DFT results

ScAlN₂ [P4̄m2]; DFT-LDA; volume per atom 11.9 Å^3/atom
zinc-blende GaP [F-43m], +0.75% biaxial strain in the (001) plane; MACE-MPA-0 (machine-learned potential); strain energy 0.880 meV atom⁻¹; avg. in-plane stress (+ = tension) 0.896 GPa
TaMo₃N₄ [P6̄m2]; r2SCAN meta-GGA; lowest optical-branch frequency at the BZ center (negative for an imaginary mode) 124.2 1/cm
K₃AuO [Pm3̄m]; DFT-LDA; calculated minimum direct energy gap 0.461 eV
CdIn₂Se₄ [I4̄], on the lattice of CdGa2Se4; DFT (PBEsol); calculated minimum direct energy gap 0.768 eV [expt.: unstrained CdIn2Se4 (β, I-4): smallest direct gap 1.49 eV (absorption edge)]
HgAl₂C₂ [P3̄m1]; TPSS; electronic DOS in a window of about ±0.2 eV centered on the Fermi energy 0.146 states/eV per atom
beta-cristobalite SiO₂ [I4̄2d], +1% uniaxial strain along [001]; WC; hole eff. mass (directional harmonic avg.) 3.179 m_e
YTaSe₄ [P2/c]; PET-OMAD-S (machine-learned potential); bulk modulus B_0 65 GPa
Zr₂VCN₂ [P3m1], on the lattice of Ti2VCN2; DFT (PBE); calculated energy gap 0.00 eV
ZnGa₂Se₄ [I4̄], on the lattice of ZnGa2S4; DFT (PBEsol); electron effective mass 0.16 m_e
fcc VH₂; DFT (PBEsol); calculated energy gap 0.00 eV
B₂AsSb [P4̄m2], +2% biaxial strain in the (100) plane; PET-OMat-S (machine-learned potential); volume per atom 16.7 Å^3/atom